Computed values

Formula & Space group & Case & Theory & Remark & Result \\
\hline
reaction Ir(C2H4)2(acac)* → Ir(C2H4)(acac)* + C2H4* on Ir(211) precovered with 2.2 Si per nm² & - & 1.82 nm² cell, acac: acetylacetonate & rev-vdW-DF2 & this method missed its lab check on clean surfaces' barriers; only an estimate, as no saddle converged & TS energy vs. gas-phase reactant -3.03 eV \\
C & P6$_3$/mmc, No. 194 & cleavage on the (11-20) plane, graphitic phase, cleaved between atomic planes spaced 1.23 Å apart & r2SCAN+rVV10 & not checked against measurements; may depend on the slab's thickness; the clean faces are a reconstruction, which may need heat to form & ideal work of separation to form two surfaces relaxed with (1×1) periodicity 7.07 J/m^2 \\
4H-SiC & - & pair made of silicon-site titanium and a carbon interstitial, charge-state-specific ground-state geometry & r²SCAN & not checked against measurements & E(0/2+) - E$_{VBM}$ 0.70 eV; pressure derivative of the (+2/0) level position above the valence-band maximum 2 meV/GPa; pressure coefficient of E$_C$ − ε(+2/0) 0 meV/GPa \\
zincblende GaP & F$\bar{4}$3m, No. 216 & arsenic in an interstitial position, q = -1, without phonon-carrier scattering & HSE06 (partly with r2SCAN force constants) + T-matrix and Boltzmann transport & the same calculation in r2SCAN missed its lab check on dopants that give free carriers; the defect's scattering is probably a little low; rough, as it's largely extrapolated to long waves; from a small supercell, whose images affect the defect strongly & κ$_{ph}$ (T = 300 K, n$_{def}$ = 1 × 10²¹ cm⁻³) 8.82 W m-1 K-1 \\
Cp–SiCl bond breaking, cyclo[CH(SiCl)CHCHCHCH]* → (Cp)* + SiCl*, on Mo/Si-terminated tetragonal MoSi$_2$ (110) & - & - & optB88-vdW//rev-vdW-DF2 & not checked against measurements & energy change of the surface reaction, each species adsorbed on its own 0.26 eV \\
Sn-doped 2H-WSe$_2$ (P63/mmc) with 4.17% of W sites substituted (6.7×10²⁰ cm⁻³) & - & layered bulk, periodic neutral impurities, cell held at the host r2SCAN+rVV10 lattice, point group -6m2 at the dopant, SOC neglected & r2SCAN on r2SCAN+rVV10 geometries & not checked against measurements; another form is close in energy, and other methods may prefer it & Sn character at the bottom of the conduction band 2.2 %; CBM exchange splitting ΔE$_{ex}$ (minority − majority) 0.069 eV \\
bare rutile GeO$_2$(110) & - & ordered monolayer of the carboxylic acid C9H18O2 (R-COOH → RCOO* + H*, R = octyl, H* on a surface anion), molecular coverage 4.2 nm⁻², 3 per periodic cell & rev-vdW-DF2 & this kind of calculation missed its lab check; sensitive to the slab's thickness; such tilts were far too large; protons moved, so the layer isn't quite the equation's product & average tilt of the tails away from the perpendicular to the surface 47.7 deg \\
H interstitial close to the Ge(001)/HfO$_2$ interface & - & 0.4 Å into the Ge from interface 2, the lower (001) face of Ge against HfO2, bonded to 1 O at charge +1, bonded to 1 O at charge -1 & HISS & one site in one model; one charge is only metastable; includes a wider rearrangement of the stack; its rebonding leaves an atom further out short of a bond; the H stays a proton, with its electrons on the stack's own atoms; its depth differs with its charge; the same calculation in HSE06 missed its lab check & energy of the 0/-1 charge transition level above the valence-band maximum of germanium -0.60 eV \\